Calculated properties

| Formula | Space group | Functional | Minimum H–O interatomic distance [Å] | Minimum H–C interatomic distance [Å] | Minimum P–O interatomic distance [Å] | Minimum Hg–O interatomic distance [Å] |
|---|---|---|---|---|---|---|
| C4H10Hg2O6P2 | P2_1/c, #14 | r²SCAN+rVV10 | 1.01 | 1.09 | 1.51 | 2.12 |